Relaxed structures from a DFT study of the reaction (CH3)2NNH2* → CH3N(CH2)NH2* + H* on Rh(111) precovered with 3.0 CH2CHCH2 per nm²

They can include metastable forms and reference structures, such as a clean host or a free molecule. Learned potentials proposed many of the starting structures, and made any amorphous part.

A slab (C9H15Rh64), relaxed in rev-vdW-DF2 with the first 32 atoms held:
88
Lattice="10.7803 0 0 -5.3901 9.336 0 0 0 25" pbc="T T F"
Rh 0 1.556 6
Rh 2.695 1.556 6
Rh 5.39 1.556 6
Rh 8.085 1.556 6
Rh -1.347 3.89 6
Rh 1.347 3.89 6
Rh 4.043 3.89 6
Rh 6.738 3.89 6
Rh -2.695 6.224 6
Rh 0 6.224 6
Rh 2.695 6.224 6
Rh 5.39 6.224 6
Rh -4.043 8.558 6
Rh -1.348 8.558 6
Rh 1.348 8.558 6
Rh 4.043 8.558 6
Rh 1.347 0.778 8.2
Rh 4.043 0.778 8.2
Rh 6.738 0.778 8.2
Rh 9.433 0.778 8.2
Rh 0 3.112 8.2
Rh 2.695 3.112 8.2
Rh 5.39 3.112 8.2
Rh 8.085 3.112 8.2
Rh -1.347 5.446 8.2
Rh 1.347 5.446 8.2
Rh 4.043 5.446 8.2
Rh 6.738 5.446 8.2
Rh -2.695 7.78 8.2
Rh 0 7.78 8.2
Rh 2.695 7.78 8.2
Rh 5.39 7.78 8.2
Rh 2.686 0.005 10.373
Rh 5.388 0 10.383
Rh 10.771 0.002 10.384
Rh -1.342 2.326 10.377
Rh 1.35 2.337 10.375
Rh 4.04 2.332 10.374
Rh 6.737 2.319 10.365
Rh 0.009 4.679 10.364
Rh 2.691 4.674 10.385
Rh 5.371 4.668 10.377
Rh 8.081 4.671 10.369
Rh -1.345 7.019 10.377
Rh 1.349 7.013 10.383
Rh 4.03 7.004 10.383
Rh 6.72 7.01 10.363
Rh 2.696 9.33 10.382
Rh 2.682 1.563 12.491
Rh 8.104 1.58 12.513
Rh -1.357 3.912 12.523
Rh 6.74 3.888 12.524
Rh -2.716 6.221 12.522
Rh 5.381 6.191 12.512
Rh -0.042 6.252 12.515
Rh 0.005 1.586 12.628
Rh 5.387 1.556 12.608
Rh 1.337 3.902 12.612
Rh 4.042 3.868 12.631
Rh 2.649 6.244 12.604
Rh 4.043 8.526 12.605
Rh -4.063 8.558 12.614
Rh -1.392 8.573 12.623
Rh 1.362 8.589 12.607
C 5.378 0.635 14.605
C 2.134 4.382 14.605
C 2.058 5.836 14.612
C 4.673 8.239 14.62
C -4.882 9.027 14.607
C 1.276 9.29 14.618
C 0.397 1.146 14.665
C 3.452 3.755 14.664
C -1.224 9.158 14.656
H 7.512 0.599 14.895
H 1.069 6.233 14.882
H 4.819 7.185 14.896
H 3.273 0.347 15.018
H 1.292 1.663 15.032
H 5.34 1.66 15.014
H 3.455 2.722 15.034
H 1.27 3.827 15.009
H -3.97 8.554 15.01
H -0.522 1.536 15.133
H 4.246 4.359 15.133
H 2.868 6.365 15.137
H -1.115 8.167 15.126
H 1.309 8.323 15.143
H 3.813 8.685 15.142
